Computed values

Formula & Symmetry & Functional & Remark & Energy relative to the composition-weighted average of MgAg$_2$SiSe$_4$ and MgAg$_2$SiS$_4$ in their Pmn21 forms [meV atom⁻¹] \\
\hline
Ag$_2$MgS$_2$Se$_2$Si & Pc & AM05 & - & 2.625 \\
ordered MgAg$_2$SiSe$_{0.5}$S$_{3.5}$ & Pm & HSEsol & doubtful: it includes the strain energy of another functional's geometry & 6.056 \\
Mg2Ag4Si2Se5S3 & P1 & HSEsol & doubtful: it includes the strain energy of another functional's geometry & 6.961 \\